{"formula": "InGaZnO4 (amorphous, low density, 4.75 g/cm³)", "case": "Ga atom (neighbours O at 1.79, 1.82, 1.85 and 1.95 Å; nearest metal Zn at 3.12 Å), sample 4, generated by quenching, no defect introduced", "xc": "r²SCAN ΔSCF", "remark": "not checked against measurements; a learned potential made the glass", "EB(Ga 2p) − ⟨EB(Ga 2p, defect-free film)⟩ [eV]": 0.23}